According to HSE06 on r2SCAN geometries, an O atom (bonded to 1 In, 1 Ga and 2 Zn; 2.48 Å from the defect) at an O vacancy holding two H (charge 0; as two H on metals; the missing O was bonded to 2 In and 2 Ga; nearest metals Ga at 1.7 Å, Ga at 2.2 Å, In at 2.4 Å, In at 2.4 Å and Zn at 3.6 Å) in non-crystalline In–Ga–Zn oxide with [In]:[Ga]:[Zn] = 4:2:3 (remark: such values missed their lab check; a learned potential made the glass) has a nuclear quadrupole coupling constant C_Q of ¹⁷O of 4.48 MHz.

According to DFT (r2SCAN), an O atom (bonded to 1 Ga and 2 Zn; 3.56 Å from the defect) at interstitial H (charge -1; as a hydroxyl; nearest metals Zn at 2.6 Å, Zn at 2.7 Å, In at 2.7 Å, In at 2.9 Å and Zn at 3.4 Å) in amorphous InGaZnO₄ (remark: such values missed their lab check; a learned potential made the glass; it may ionize in a larger cell; metals trap two of the electrons, and in HSE06 such forms are almost never as stable as charge +1) has a nuclear quadrupole coupling constant C_Q of ¹⁷O of -3.34 MHz and a quadrupolar asymmetry of 0.87.

According to DFT (r2SCAN), an O atom (bonded to 2 In and 1 Zn; 3.38 Å from the defect) at interstitial H (charge -1; as a hydroxyl; nearest metals In at 2.5 Å, In at 2.6 Å, In at 2.6 Å, In at 2.7 Å and Zn at 3.4 Å) in non-crystalline In–Ga–Zn oxide with [In]:[Ga]:[Zn] = 5:1:3 (remark: such values missed their lab check; a learned potential made the glass; it may ionize in a larger cell; metals trap two of the electrons, and in HSE06 such forms are almost never as stable as charge +1; includes a lasting rearrangement of the glass) has a nuclear quadrupole coupling constant C_Q of ¹⁷O of 6.02 MHz and a quadrupolar asymmetry of 0.44.

According to HSE06 on r2SCAN geometries, an O atom (bonded to 1 In, 1 Ga and 2 Zn; 3.12 Å from the defect) at an O vacancy holding one H (charge +1; as H on metal; the missing O was bonded to 1 In and 2 Zn; nearest metals Zn at 1.9 Å, In at 2.1 Å, Zn at 2.4 Å, Zn at 3.0 Å and Zn at 3.0 Å) in non-crystalline In–Ga–Zn oxide with [In]:[Ga]:[Zn] = 1:3:6 (remark: such values missed their lab check; a learned potential made the glass) has a nuclear quadrupole coupling constant C_Q of ¹⁷O of -2.41 MHz.

At the DFT (r2SCAN) level, an O atom (bonded to 2 In and 1 Ga; 2.94 Å from the defect) at interstitial H (charge -1; as a hydroxyl; nearest metals In at 2.4 Å, In at 2.5 Å, In at 2.9 Å, Ga at 2.9 Å and Ga at 3.3 Å) in non-crystalline In–Ga–Zn oxide with [In]:[Ga]:[Zn] = 3:1:1 (remark: such values missed their lab check; a learned potential made the glass; metals trap two of the electrons, and in HSE06 such forms are almost never as stable as charge +1) shows a nuclear quadrupole coupling constant C_Q of ¹⁷O of 5.26 MHz and a quadrupolar asymmetry of 0.40.

According to r2SCAN with semicore states, an O atom (bonded to 3 In and 1 Zn at 2.02 to 2.30 Å) in non-crystalline In–Ga–Zn oxide with [In]:[Ga]:[Zn] = 3:2:1 (defect-free, quenched sample 1) (remark: such values missed their lab check; a learned potential made the glass; the sign means little, as η is near 1) has a nuclear quadrupole coupling constant C_Q of ¹⁷O of 2.08 MHz.

According to r2SCAN with semicore states, an O atom (bonded to 1 Ga and 2 Zn at 1.79 to 1.94 Å) (the higher in coupling of 2 such) in non-crystalline In–Ga–Zn oxide with [In]:[Ga]:[Zn] = 1:3:2 (defect-free, quenched sample 2) (remark: such values missed their lab check; a learned potential made the glass) has a nuclear quadrupole coupling constant C_Q of ¹⁷O of 4.51 MHz.

According to DFT (r2SCAN), an O atom (bonded to 2 In and 1 Zn; to 3 In and 1 Zn without the defect; 3.03 Å from the defect) at an O vacancy holding one H (charge -1; as H on metal; the missing O was bonded to 2 In and 1 Zn; nearest metals In at 1.6 Å, In at 1.8 Å, Zn at 2.3 Å, In at 3.2 Å and In at 3.3 Å) in amorphous In-Zn-O with In:Zn = 1:1 (remark: such values missed their lab check; a learned potential made the glass; the structure isn't a minimum in HSE06; it may ionize in a larger cell; metals trap two of the electrons, and in HSE06 such forms are almost never as stable as charge +1) has a nuclear quadrupole coupling constant C_Q of ¹⁷O of 3.26 MHz and a quadrupolar asymmetry of 0.25.

At the HSE06 on r2SCAN geometries level, an O atom (of a hydroxyl; neighbours Ga at 2.12 Å (which has 5 O), In at 2.23 Å (5 O), In at 2.25 Å (5 O); H at 0.989 Å; 0.99 Å from the defect) at interstitial H (charge +1; as a hydroxyl; nearest metals In at 2.4 Å, Ga at 2.6 Å, In at 2.7 Å, In at 2.9 Å and Ga at 3.2 Å) in amorphous In-Ga oxide (In:Ga = 3:1) (remark: such values missed their lab check; a learned potential made the glass) shows a nuclear quadrupole coupling constant C_Q of ¹⁷O of -4.17 MHz and a quadrupolar asymmetry of 0.44.

According to DFT (r2SCAN), an O atom (bonded to 4 In; 3.98 Å from the defect) at an O vacancy (charge +2; the missing O was bonded to 1 In and 2 Zn; nearest metals In at 2.4 Å, Zn at 2.4 Å, Zn at 2.7 Å, In at 3.6 Å and In at 3.7 Å) in amorphous In-Zn-O with In:Zn = 5:1 (remark: such values missed their lab check; a learned potential made the glass) has a nuclear quadrupole coupling constant C_Q of ¹⁷O of -2.24 MHz and a quadrupolar asymmetry of 0.28.

According to DFT (r2SCAN), an O atom (bonded to 3 In and 1 Zn; 2.85 Å from the defect) at interstitial H (charge -1; as H on metal; nearest metals In at 1.8 Å, Ga at 2.2 Å, Zn at 2.3 Å, In at 3.1 Å and In at 3.3 Å) in non-crystalline In–Ga–Zn oxide with [In]:[Ga]:[Zn] = 3:1:2 (remark: such values missed their lab check; a learned potential made the glass; usually not the lowest form at this charge) has a nuclear quadrupole coupling constant C_Q of ¹⁷O of -1.53 MHz and a quadrupolar asymmetry of 0.83.

According to HSE06 on r2SCAN geometries, an O atom (bonded to 3 In; 3.09 Å from the defect) at an O vacancy holding two H (charge 0; as two H on metals; the missing O was bonded to 4 In; nearest metals In at 2.0 Å, In at 2.1 Å, In at 2.9 Å, In at 3.2 Å and In at 3.6 Å) in amorphous In₂O₃ (remark: such values missed their lab check; a learned potential made the glass; the structure isn't a minimum in HSE06) has a nuclear quadrupole coupling constant C_Q of ¹⁷O of 5.47 MHz.

At the r2SCAN with semicore states level, an O atom (bonded to 2 In and 1 Ga at 1.87 to 2.17 Å) (the higher in coupling of 2 such) in non-crystalline In–Ga–Zn oxide with [In]:[Ga]:[Zn] = 2:1:1 (defect-free, quenched sample 7) (remark: such values missed their lab check; a learned potential made the glass) shows a nuclear quadrupole coupling constant C_Q of ¹⁷O of 5.16 MHz.

According to HSE06 on r2SCAN geometries, an O atom (bonded to 2 In and 1 Ga; 1.62 Å from the defect) at interstitial H (charge +1; as a hydroxyl; nearest metals Zn at 2.4 Å, In at 2.6 Å, Ga at 2.6 Å, In at 2.7 Å and In at 2.8 Å) in non-crystalline In–Ga–Zn oxide with [In]:[Ga]:[Zn] = 10:1:1 (remark: such values missed their lab check; a learned potential made the glass) has a nuclear quadrupole coupling constant C_Q of ¹⁷O of 3.93 MHz.

According to LAK on r2SCAN geometries, an O atom (bonded to 2 In and 1 Zn; 3.16 Å from the defect) at an O vacancy (charge +2; the missing O was bonded to 1 In, 1 Ga and 2 Zn; nearest metals Zn at 2.0 Å, Ga at 2.1 Å, In at 2.3 Å, Zn at 2.8 Å and Zn at 3.0 Å) in non-crystalline In–Ga–Zn oxide with [In]:[Ga]:[Zn] = 5:1:6 (remark: such values missed their lab check; a learned potential made the glass) has a nuclear quadrupole coupling constant C_Q of ¹⁷O of 4.86 MHz.

According to LAK on r2SCAN geometries, an O atom (neighbours Ga at 1.84 Å (which has 4 O), Ga at 1.96 Å (5 O), Zn at 2.02 Å (4 O); 1.92 Å from the defect) at an O vacancy (charge +2; the missing O was bonded to 2 Ga and 1 Zn; nearest metals Ga at 1.9 Å, Ga at 2.0 Å, Zn at 2.2 Å, Zn at 3.1 Å and Ga at 3.2 Å) in amorphous Ga-Zn oxide (Ga:Zn = 1:1) (remark: such values missed their lab check; a learned potential made the glass) has a nuclear quadrupole coupling constant C_Q of ¹⁷O of 5.17 MHz and a quadrupolar asymmetry of 0.78.